First-principles data

DFT-r2SCAN gives a Ga atom (neighbours O at 1.86, 1.92, 1.92, 2.04 and 2.13 Å; nearest metal Ga at 3.01 Å; 4.83 Å from the defect) at an O vacancy with two H 2.3 and 2.4 Å away (charge +1; as H2; the missing O was bonded to 3 Ga; the metals nearest to the vacant site are Ga at 1.7 Å, Ga at 2.6 Å, Ga at 2.8 Å, Ga at 2.9 Å and Ga at 3.4 Å) in amorphous Ga-Zn oxide (Ga:Zn = 5:1) (remark: a learned potential made the glass; this form is never the stable one in HSE06) a net s spin on the atom (in its PAW sphere) of 0.004 electrons, a net p spin on the atom (in its PAW sphere) of 0.002 electrons and a net d spin on the atom (in its PAW sphere) of 0.001 electrons.

HSE06 on r²SCAN geometries gives a Zn atom (neighbours O at 1.90, 1.99 and 2.12 Å; H at 1.76 Å; nearest metal Ga at 2.86 Å; 1.76 Å from the defect) at an O vacancy holding one H (charge 0; as H on metal; the missing O was bonded to 1 Ga and 2 Zn; nearest metals Ga at 1.9 Å, Zn at 1.9 Å, Zn at 2.2 Å, Zn at 3.4 Å and Ga at 3.8 Å) in amorphous InGaZnO$_4$ (remark: a learned potential made the glass; it may ionize in a larger cell; this form is never the stable one in HSE06) a net s spin on the atom (in its PAW sphere) of 0.008 electrons, a net p spin on the atom (in its PAW sphere) of 0.009 electrons and a net d spin on the atom (in its PAW sphere) of 0.005 electrons.

HSE06 on r²SCAN geometries gives an O atom (neighbours Ga at 1.84 Å (which has 4 O), In at 2.12 Å (4 O), In at 2.18 Å (5 O); 3.22 Å from the defect) at an O vacancy with one H 2.3 Å away (charge 0; as H on metal; the missing O was bonded to 4 In; the metals nearest to the vacant site are In at 1.9 Å, In at 2.3 Å, In at 2.6 Å, In at 2.8 Å and In at 3.5 Å) in non-crystalline In–Ga–Zn oxide with [In]:[Ga]:[Zn] = 2:1:1 (remark: a learned potential made the glass; this form is never the stable one in HSE06) a net s spin on the atom (in its PAW sphere) of 0.007 electrons and a net p spin on the atom (in its PAW sphere) of 0.048 electrons.

DFT-r2SCAN predicts that an O atom (neighbours Zn at 2.05 Å (which has 4 O), Zn at 2.10 Å (4 O), In at 2.13 Å (3 O), In at 2.16 Å (5 O); 3.5 Å from the defect) at an O vacancy holding one H (charge 0; as H on metal; the missing O was bonded to 3 In and 1 Zn; nearest metals In at 1.9 Å, In at 2.4 Å, Zn at 2.5 Å, In at 2.6 Å and Zn at 3.6 Å) in non-crystalline In–Ga–Zn oxide with [In]:[Ga]:[Zn] = 4:2:3 (remark: a learned potential made the glass; it may ionize in a larger cell; this form is never the stable one in HSE06) has a net s spin on the atom (in its PAW sphere) of 0.006 electrons and a net p spin on the atom (in its PAW sphere) of 0.055 electrons.

HSE06 on r²SCAN geometries gives a Ga atom (neighbours O at 1.84, 1.84, 1.85 and 1.87 Å; nearest metal Ga at 3.06 Å; 4.77 Å from the defect) at an O vacancy with one H 3.1 Å away (charge 0; as a hydroxyl; the missing O was bonded to 1 In and 2 Ga; the metals nearest to the vacant site are Ga at 1.5 Å, Ga at 1.5 Å, Ga at 3.0 Å, In at 3.0 Å and In at 3.4 Å) in amorphous indium gallium oxide with an atomic In:Ga ratio of 1:5 (remark: a learned potential made the glass; this form is never the stable one in HSE06) a net s spin on the atom (in its PAW sphere) of 0.006 electrons, a net p spin on the atom (in its PAW sphere) of 0.003 electrons and a net d spin on the atom (in its PAW sphere) of 0.001 electrons.

DFT-r2SCAN gives a Zn atom (neighbours O at 1.88, 1.93 and 1.98 Å; nearest metal Ga at 2.66 Å; 4.66 Å from the defect) with the most spin in its sphere at an O vacancy holding one H (charge 0; as H on metal; the missing O was bonded to 2 Ga and 1 Zn; nearest metals Ga at 1.7 Å, Zn at 2.0 Å, Ga at 2.3 Å, Zn at 3.2 Å and Ga at 3.3 Å) in non-crystalline In–Ga–Zn oxide with [In]:[Ga]:[Zn] = 1:3:6 (remark: a learned potential made the glass; this form is never the stable one in HSE06) a net s spin on the atom (in its PAW sphere) of 0.068 electrons, a net p spin on the atom (in its PAW sphere) of 0.076 electrons and a net d spin on the atom (in its PAW sphere) of 0.004 electrons.

LAK on r²SCAN geometries gives an O atom (neighbours Ga at 1.86 Å (which has 3 O), Ga at 1.87 Å (4 O), Ga at 2.33 Å (5 O); 3.0 Å from the defect) at an O vacancy with one H 3.7 Å away (charge 0; as H on metal; the missing O was bonded to 3 Ga; the metals nearest to the vacant site are Ga at 1.7 Å, In at 2.2 Å, In at 2.3 Å, In at 3.0 Å and Ga at 3.4 Å) in amorphous indium gallium oxide with an atomic In:Ga ratio of 1:2 (remark: a learned potential made the glass; this form is never the stable one in HSE06) a net s spin on the atom (in its PAW sphere) of 0.002 electrons and a net p spin on the atom (in its PAW sphere) of 0.038 electrons.

HSE06 on r²SCAN geometries gives an In atom (neighbours O at 2.08, 2.09, 2.13 and 2.17 Å; H at 2.24 Å; nearest metal Zn at 3.12 Å; 2.11 Å from the defect) at an O vacancy with one H 2.3 Å away (charge 0; as H on metal; the missing O was bonded to 3 In; the metals nearest to the vacant site are In at 1.9 Å, In at 2.1 Å, In at 2.2 Å, In at 2.9 Å and In at 3.3 Å) in amorphous In-Zn oxide (In:Zn = 5:1) (remark: a learned potential made the glass; it may ionize in a larger cell; this form is never the stable one in HSE06) a net s spin on the atom (in its PAW sphere) of 0.041 electrons, a net p spin on the atom (in its PAW sphere) of 0.036 electrons and a net d spin on the atom (in its PAW sphere) of 0.010 electrons.

LAK on r²SCAN geometries gives a Ga atom (neighbours O at 1.80, 1.80 and 1.92 Å; nearest metal Ga at 2.80 Å; 1.65 Å from the defect) with the most spin in its sphere at an O vacancy with one H 3.6 Å away (charge 0; as H on metal; the missing O was bonded to 2 Ga and 1 Zn; the metals nearest to the vacant site are Ga at 1.6 Å, Ga at 1.8 Å, Zn at 2.1 Å, Ga at 3.2 Å and Ga at 3.3 Å) in amorphous Ga-Zn oxide (Ga:Zn = 2:1) (remark: a learned potential made the glass; this form is never the stable one in HSE06) a net s spin on the atom (in its PAW sphere) of 0.056 electrons, a net p spin on the atom (in its PAW sphere) of 0.093 electrons and a net d spin on the atom (in its PAW sphere) of 0.014 electrons.

DFT-r2SCAN gives a Zn atom (neighbours O at 1.93, 1.99 and 2.06 Å; nearest metal Ga at 2.86 Å; 2.28 Å from the defect) with the most spin in its sphere at an O vacancy holding one H (charge 0; as H on metal; the missing O was bonded to 2 Ga and 1 Zn; nearest metals Ga at 1.7 Å, Ga at 1.9 Å, Zn at 2.3 Å, Zn at 3.0 Å and Zn at 3.3 Å) in amorphous gallium zinc oxide with an atomic Ga:Zn ratio of 1:1 (remark: a learned potential made the glass; it may ionize in a larger cell; this form is never the stable one in HSE06) a net s spin on the atom (in its PAW sphere) of 0.076 electrons, a net p spin on the atom (in its PAW sphere) of 0.052 electrons and a net d spin on the atom (in its PAW sphere) of 0.005 electrons.

LAK on r²SCAN geometries predicts that a Ga atom (neighbours O at 1.86, 1.88, 1.90, 2.05 and 2.10 Å; nearest metal Zn at 3.08 Å; 4.56 Å from the defect) at an O vacancy with one H 3.7 Å away (charge 0; as H on metal; the missing O was bonded to 3 Ga; the metals nearest to the vacant site are Ga at 1.5 Å, Zn at 2.1 Å, Ga at 2.6 Å, Ga at 3.1 Å and In at 4.0 Å) in non-crystalline In–Ga–Zn oxide with [In]:[Ga]:[Zn] = 1:4:1 (remark: a learned potential made the glass; this form is never the stable one in HSE06) has a net s spin on the atom (in its PAW sphere) of 0.001 electrons, a net p spin on the atom (in its PAW sphere) of 0.001 electrons and a net d spin on the atom (in its PAW sphere) of 0.001 electrons.

DFT-r2SCAN predicts that an H atom (neighbours Zn at 1.66 Å (which has 4 O), Zn at 1.91 Å (4 O), In at 2.35 Å (4 O); nearest O at 2.60 and 2.82 Å) at an O vacancy holding one H (charge 0; as H on metal; the missing O was bonded to 2 In and 1 Zn; nearest metals In at 2.1 Å, In at 2.2 Å, Zn at 2.8 Å, In at 3.5 Å and Zn at 3.7 Å) in amorphous indium zinc oxide with an atomic In:Zn ratio of 2:1 (remark: a learned potential made the glass; it may ionize in a larger cell; this form is never the stable one in HSE06) has a net s spin on the atom (in its PAW sphere) of 0.009 electrons.

LAK on r²SCAN geometries predicts that an H atom (neighbours Zn at 1.72 Å (which has 3 O), Zn at 1.79 Å (3 O); nearest O at 2.59 and 2.70 Å) at an O vacancy holding one H (charge 0; as H on metal; the missing O was bonded to 1 In, 1 Ga and 2 Zn; nearest metals Ga at 1.6 Å, In at 2.0 Å, Zn at 2.6 Å, Zn at 2.7 Å and Zn at 2.7 Å) in non-crystalline In–Ga–Zn oxide with [In]:[Ga]:[Zn] = 5:1:6 (remark: a learned potential made the glass; it may ionize in a larger cell; this form is never the stable one in HSE06) has a net s spin on the atom (in its PAW sphere) of 0.026 electrons.

LAK on r²SCAN geometries gives a Zn atom (neighbours O at 1.94, 1.96 and 1.98 Å; nearest metal Zn at 2.64 Å; 1.86 Å from the defect) with the most spin in its sphere at an O vacancy with one H 2.1 Å away (charge 0; as H on metal; the missing O was bonded to 1 In, 1 Ga and 2 Zn; the metals nearest to the vacant site are Zn at 1.6 Å, Zn at 1.9 Å, In at 2.2 Å, Ga at 3.0 Å and Ga at 3.5 Å) in amorphous In-Ga-Zn oxide (In:Ga:Zn = 1:1:2) (remark: a learned potential made the glass; it may ionize in a larger cell; this form is never the stable one in HSE06) a net s spin on the atom (in its PAW sphere) of 0.057 electrons, a net p spin on the atom (in its PAW sphere) of 0.058 electrons and a net d spin on the atom (in its PAW sphere) of 0.006 electrons.

HSE06 on r²SCAN geometries gives an H atom (neighbours Ga at 1.70 Å (which has 3 O), Zn at 1.74 Å (2 O); nearest O at 2.56 and 2.90 Å) at an O vacancy holding one H (charge 0; as H on metal; the missing O was bonded to 2 Ga and 1 Zn; nearest metals Zn at 1.6 Å, Ga at 1.9 Å, Ga at 2.1 Å, Zn at 3.1 Å and Zn at 3.5 Å) in amorphous Ga-Zn oxide (Ga:Zn = 1:2) (remark: a learned potential made the glass; this form is never the stable one in HSE06) a net s spin on the atom (in its PAW sphere) of 0.025 electrons.

HSE06 on r²SCAN geometries gives a Zn atom (neighbours O at 1.92, 1.96 and 1.97 Å; nearest metal Zn at 2.91 Å; 4.09 Å from the defect) at an O vacancy holding one H (charge 0; as H on metal; the missing O was bonded to 1 In and 3 Zn; nearest metals Zn at 1.9 Å, Zn at 2.2 Å, Zn at 2.2 Å, In at 2.7 Å and Zn at 3.1 Å) in amorphous indium zinc oxide with an atomic In:Zn ratio of 1:5 (remark: a learned potential made the glass; it may ionize in a larger cell; this form is never the stable one in HSE06) a net s spin on the atom (in its PAW sphere) of 0.036 electrons, a net p spin on the atom (in its PAW sphere) of 0.037 electrons and a net d spin on the atom (in its PAW sphere) of 0.007 electrons.

DFT-r2SCAN gives an O atom (neighbours Ga at 1.86 Å (which has 4 O), Ga at 1.91 Å (4 O), Ga at 2.06 Å (4 O); 5.71 Å from the defect) at an O vacancy holding one H (charge 0; as H on metal; the missing O was bonded to 3 Ga; nearest metals Ga at 1.5 Å, Ga at 2.0 Å, Ga at 3.0 Å, Ga at 3.2 Å and Ga at 3.3 Å) in amorphous Ga$_2$O$_3$ (remark: a learned potential made the glass; this form is never the stable one in HSE06) a net s spin on the atom (in its PAW sphere) of 0.020 electrons and a net p spin on the atom (in its PAW sphere) of 0.064 electrons.

DFT-r2SCAN gives a Ga atom (neighbours O at 1.85, 1.85 and 1.91 Å; nearest metal In at 3.16 Å; 1.86 Å from the defect) with the most spin in its sphere at an O vacancy with one H 2.6 Å away (charge 0; as H on metal; the missing O was bonded to 2 In and 1 Ga; the metals nearest to the vacant site are Ga at 1.9 Å, In at 2.3 Å, In at 2.3 Å, Ga at 3.0 Å and In at 3.4 Å) in amorphous In-Ga oxide (In:Ga = 3:1) (remark: a learned potential made the glass; this form is never the stable one in HSE06) a net s spin on the atom (in its PAW sphere) of 0.112 electrons, a net p spin on the atom (in its PAW sphere) of 0.112 electrons and a net d spin on the atom (in its PAW sphere) of 0.001 electrons.

HSE06 on r²SCAN geometries gives an H atom (neighbours In at 1.72 Å (which has 4 O), In at 2.18 Å (4 O); nearest O at 2.11 and 2.61 Å) at an O vacancy with one H 2.4 Å away (charge 0; as H on metal; the missing O was bonded to 3 In and 1 Ga; the metals nearest to the vacant site are Ga at 1.6 Å, In at 2.3 Å, In at 2.5 Å, In at 3.6 Å and Ga at 3.8 Å) in non-crystalline In–Ga–Zn oxide with [In]:[Ga]:[Zn] = 3:1:1 (remark: a learned potential made the glass; it may ionize in a larger cell; this form is never the stable one in HSE06) a net s spin on the atom (in its PAW sphere) of 0.021 electrons.

HSE06 on r²SCAN geometries predicts that a Ga atom (neighbours O at 1.84, 1.87, 1.88 and 1.88 Å; nearest metal Ga at 3.23 Å; 4.31 Å from the defect) at an O vacancy with one H 4.0 Å away (charge 0; as H on metal; the missing O was bonded to 2 In and 2 Ga; the metals nearest to the vacant site are In at 1.7 Å, Zn at 1.8 Å, Ga at 2.2 Å, Ga at 3.2 Å and Ga at 3.6 Å) in non-crystalline In–Ga–Zn oxide with [In]:[Ga]:[Zn] = 2:3:1 (remark: a learned potential made the glass; it may ionize in a larger cell; this form is never the stable one in HSE06) has a net s spin on the atom (in its PAW sphere) of 0.005 electrons, a net p spin on the atom (in its PAW sphere) of 0.004 electrons and a net d spin on the atom (in its PAW sphere) of 0.001 electrons.

LAK on r²SCAN geometries gives an O atom (neighbours Zn at 1.94 Å (which has 4 O), Zn at 1.95 Å (3 O), Zn at 2.00 Å (4 O), Zn at 2.09 Å (5 O); 3.69 Å from the defect) at an O vacancy holding one H (charge 0; as H on metal; the missing O was bonded to 5 Zn; nearest metals Zn at 2.0 Å, Zn at 2.2 Å, Zn at 2.2 Å, Zn at 2.4 Å and Zn at 2.5 Å) in amorphous Ga-Zn oxide (Ga:Zn = 1:5) (remark: a learned potential made the glass; it may ionize in a larger cell; this form is never the stable one in HSE06) a net s spin on the atom (in its PAW sphere) of 0.007 electrons and a net p spin on the atom (in its PAW sphere) of 0.051 electrons.

LAK on r²SCAN geometries gives an In atom (neighbours O at 2.06, 2.08, 2.09, 2.13 and 2.18 Å; nearest metal Ga at 3.00 Å; 5.25 Å from the defect) at an O vacancy holding one H (charge 0; as H on metal; the missing O was bonded to 1 In and 2 Ga; nearest metals Ga at 1.8 Å, In at 2.1 Å, Ga at 2.8 Å, In at 3.5 Å and Ga at 3.7 Å) in amorphous indium gallium oxide with an atomic In:Ga ratio of 1:1 (remark: a learned potential made the glass; it may ionize in a larger cell; this form is never the stable one in HSE06) a net s spin on the atom (in its PAW sphere) of 0.003 electrons, a net p spin on the atom (in its PAW sphere) of 0.001 electrons and a net d spin on the atom (in its PAW sphere) of 0.001 electrons.

HSE06 on r²SCAN geometries gives an In atom (neighbours O at 2.06, 2.16, 2.21, 2.29, 2.35, 2.40 and 2.48 Å; nearest metal Zn at 2.88 Å; 4.09 Å from the defect) at an O vacancy holding one H (charge 0; as H on metal; the missing O was bonded to 4 In; nearest metals In at 2.1 Å, In at 2.1 Å, In at 2.1 Å, In at 2.6 Å and In at 2.9 Å) in non-crystalline In–Ga–Zn oxide with [In]:[Ga]:[Zn] = 3:2:1 (remark: a learned potential made the glass; it may ionize in a larger cell; this form is never the stable one in HSE06) a net s spin on the atom (in its PAW sphere) of 0.004 electrons, a net p spin on the atom (in its PAW sphere) of 0.002 electrons and a net d spin on the atom (in its PAW sphere) of 0.001 electrons.

HSE06 on r²SCAN geometries gives an O atom (neighbours In at 2.08 Å (which has 4 O), In at 2.11 Å (6 O), Zn at 2.11 Å (4 O), In at 2.25 Å (6 O); 2.93 Å from the defect) at an O vacancy with one H 4.0 Å away (charge 0; as H on metal; the missing O was bonded to 3 In and 1 Ga; the metals nearest to the vacant site are In at 1.8 Å, In at 1.9 Å, In at 2.5 Å, In at 3.3 Å and In at 3.4 Å) in non-crystalline In–Ga–Zn oxide with [In]:[Ga]:[Zn] = 4:1:1 (remark: a learned potential made the glass; it may ionize in a larger cell; this form is never the stable one in HSE06) a net s spin on the atom (in its PAW sphere) of 0.008 electrons and a net p spin on the atom (in its PAW sphere) of 0.079 electrons.